DFT results

barium calcium silicide Ba3CaSi2 (space group No. 72), point defect Si(i) by r²SCAN with HSE06 band edges (remark: further charges may be stable) => charge-state transition level (+1/−1) referenced to the VBM 0.24 eV, charge-state transition level (+1/−1) under the CBM 0.10 eV
zinc-blende BeS (space group F-43m), Cu on Be's site by r²SCAN with HSE06 band edges (remark: further charges may be stable) => E_ZPL (electron capture, initial charge 0) 2.02 eV, reorganisation energy λ for electron capture by a centre of charge 0 0.24 eV, average phonon energy for electron capture in charge state 0 70 meV, lower limit of the Huang-Rhys parameter for electron capture at q = 0 3.4, classical energy barrier to non-radiative electron capture by the defect in charge state 0 3.29 eV, peak emission energy Eem for electron capture at charge 0 (if radiative) 1.78 eV
Mg2PN3 (space group No. 36), point defect Cu(i) by r²SCAN with HSE06 band edges => number of unpaired electrons per defect of charge +2 1, number of unpaired electrons per defect of charge +1 0.00, number of unpaired electrons per defect of charge 0 1, number of unpaired electrons per defect of charge -1 0.00
IGZO (space group No. 10), (N(O) + W(In)) complex, ordered alloy structure by PBE0 (remark: N_O–W_In(+7) has rearranged away from the named sites; N_O–W_In(+7) may not be converged; N_O–W_In(+5) is lower with its parts further apart; the host may rearrange around N_O–W_In(+5); N_O–W_In(+5) may not be converged) => charge-state transition level (+7/+5) referenced to the VBM 0.75 eV
Co2MnAl intermetallic (space group No. 225), isolated In solute atom by r2SCAN (remark: it replaces Al) => enthalpy of solution at saturation 0.94 eV, volume change of the host lattice 7.7 Å³ per solute atom
NbCoRuZn intermetallic (space group No. 216), (100) surface plane, CoRu-terminated, with NbZn beneath by r2SCAN => E_vac − EF 4.3 eV
As2SO6 (space group No. 18), point defect Al(As), in the growth regime where the defect forms most readily by r²SCAN+rVV10 with HSE06 band edges (remark: further charges may be stable) => formation energy at the VBM for charge state 0 2.42 eV, formation energy at the VBM for charge state -1 6.14 eV, formation energy at the VBM for charge state -2 10.58 eV
sillimanite (Al2SiO5) (space group No. 62), point defect N(O), 8d site (0.22, 0.01, 0.87) by r²SCAN with HSE06 band edges (remark: further charges may be stable) => charge-state transition level (0/−1) referenced to the VBM 3.08 eV, charge-state transition level (0/−1) under the CBM 3.99 eV
silver magnesium fluoride AgMgF3 (space group No. 167), (10-14) surface plane, F-terminated, with AgMgF beneath, from the bulk band edges by r2SCAN => electron affinity (EA) 4.3 eV
Tl2(IO3)3 (space group No. 2), point defect S(O), Wyckoff 2i, x = 0.41, y = 0.2, z = 0.41, at equilibrium with the decomposition phases by r²SCAN with HSE06 band edges (remark: further charges may be stable) => ΔHf (EF = E_VBM + Eg/2) 7.57 eV
Sr2IrN2 (space group I4/mmm), (110) surface, ending in Sr2IrN2 over Sr2IrN2 by r2SCAN => shift of the outer Sr atoms toward the vacuum, relative to the slab midplane -0.11 Å, shift of the outer Ir atoms toward the vacuum, relative to the slab midplane 0.12 Å, shift of the outer N atoms toward the vacuum, relative to the slab midplane -0.12 Å
L12 PdCu3 (space group Pm-3m), (111) surface, ending in PdCu3 over PdCu3 by r2SCAN => mean tensile surface stress (τ11 + τ22)/2 1.7 N/m
yttrium silicide Y4Si3 (space group No. 220), (211) surface plane, terminated by a half-occupied layer of Y, with Y and Si beneath by r2SCAN => E_vac − EF 2.9 eV
A-lanthanum oxide, (F(O) + Ge(La)) complex by HSE06 (remark: the host may rearrange around F_O–Ge_La(-2)) => total magnetic moment in charge state -2 0 μ_B
BaFe2(P2O7)F2 (space group Pmmn), (100) surface, ending in half a plane of Fe over 2 O by r²SCAN+U => calculated E_gap at the surface 2.88 eV
SrNbxGe1−xO3 (x = 0.75) (space group No. 221), disordered solid solution by r2SCAN => atomic volume 13 Å3/atom
magnesium cobalt manganese oxide Mg14CoMnO16 (space group No. 123), point defect V(O)^0, under O-rich growth conditions, 1a site at x = 0, y = 0, z = 0 by r²SCAN+U => Δμ_tot 0.0 μ_B
Heusler ScPd2Sn (space group No. 225), (111) surface plane, Pd-terminated, with Sn beneath by r2SCAN => E_vac − EF 4.2 eV
scandium zirconium nitride ScZr2N2 (space group No. 71), (001) surface plane, terminated by a half-occupied layer of Sc, with N beneath by r2SCAN => shift of the outer Sc atoms toward the vacuum, relative to the slab midplane -0.22 Å
SrMgF4 (space group Cmcm), (010) surface, ending in 2 F over Sr by r2SCAN => shift of the outer F atoms toward the vacuum, relative to the slab midplane -0.13 Å
hexagonal perovskite Ba3MgSb2O9, point defect W(Sb) by HSE06 => charge-state transition level (+1/0) referenced to the VBM 3.80 eV, charge-state transition level (+1/0) under the CBM 1.02 eV, charge-state transition level (0/−1) referenced to the VBM 4.53 eV, charge-state transition level (0/−1) under the CBM 0.29 eV
SmCoIn5 intermetallic (space group No. 123), (100) surface plane, terminated by 3 In, with SmCoIn2 beneath by r2SCAN => E_vac − EF 4.4 eV
HfNi4P2 (space group P42/mnm), (100) surface, ending in half a plane of Hf over Ni by r2SCAN => surface formation energy 2.3 J m⁻²
ZnAlAsS (space group R3m), (11-20) surface, ending in ZnAlAsS over ZnAlAsS, from the bulk band edges by HSE06 => electron affinity (EA) 3.6 eV